{"compound": "HgZn4SeTe4", "space_group": "Cm", "method": "DFT (PBEsol)", "minimum optical phonon frequency ω_min at the Γ point (imaginary modes negative) [cm-1]": 25.85}
{"compound": "tetragonal Sn3Y4La2O2 (101) surface", "space_group": "I4/mmm", "system": "d_slab = 9.1 Å", "method": "r2SCAN+rVV10", "surface energy σ [J m⁻²]": 1.16}
{"compound": "Ir2NiCu2Al5", "space_group": "Amm2", "system": "(010) surface, 8.3 Å film", "method": "DFT (PBEsol)", "E_vac − EF [eV]": 4.78}
{"compound": "orthorhombic V3SiC", "space_group": "Cmcm", "method": "PET-MAD-S 1.6 (machine-learned potential)", "bulk modulus B0 [GPa]": 209}
{"compound": "trigonal ZnCuIrY3Mg3", "space_group": "P3", "system": "neutral antisite magnesium on the yttrium sublattice, 27-atom supercell, referenced to the pure elements", "method": "r2SCAN+SOC", "remark": "doubtful: it includes the strain energy of another functional's geometry", "ΔEf [eV]": 1.03}
{"compound": "orthorhombic Cu3PdLa3", "space_group": "Imm2", "system": "neutral copper vacancy (next to 2 Cu), 35-atom supercell, referenced to the pure elements", "method": "DFT (r2SCAN)", "ΔEf [eV]": 0.85}
{"compound": "cubic AlCo2Si", "space_group": "Fm-3m", "method": "DFT (r2SCAN)", "N(E) within ~0.4 eV of EF [states/eV per atom]": 0.281, "near-EF spin polarization [%]": 53.89, "maximum local spin moment [Bohr magnetons]": 0.736}
{"compound": "trigonal VMo2WTe8", "space_group": "P3m1", "system": "neutral molybdenum vacancy (site 1 of 2), 36 atoms per supercell", "method": "r2SCAN+rVV10", "average outward breathing displacement of the defect's nearest neighbours [angstrom]": -0.028, "maximum atomic displacement in the host lattice [angstrom]": 0.032}
{"compound": "Nb13Rh3", "space_group": "Amm2", "system": "neutral Rh-on-Nb antisite (site 1 of 7), 32-atom cell", "method": "DFT (r2SCAN)", "average outward breathing displacement of the defect's nearest neighbours [angstrom]": -0.010, "maximum atomic displacement in the host lattice [angstrom]": 0.056}
{"compound": "orthorhombic V3Ti (001) surface", "space_group": "Cmcm", "system": "d_slab = 4.2 Å", "method": "DFT (PBEsol)", "surface energy σ [J m⁻²]": 2.28}
{"compound": "tetragonal RuTa4 (100) surface", "space_group": "I4/m", "system": "d_slab = 10.8 Å", "method": "hybrid DFT (HSE06)", "remark": "doubtful: it includes the strain energy of another functional's geometry", "surface energy σ [J m⁻²]": 2.99}
{"compound": "rhombohedral HgCdO2 (11-20) surface", "space_group": "R-3m", "system": "d_slab = 5.2 Å", "method": "SevenNet-l3i5 (machine-learned potential)", "surface energy σ [J m⁻²]": 0.40}